Simulation summary

an isolated pair of neutral La and Pb atoms, lowest electronic state found, spin-unrestricted by scalar-relativistic MP2 (remark: unlike r2SCAN's) => net number of unpaired spins (0.7 Å apart) 3, net number of unpaired spins (2.6 Å apart) 3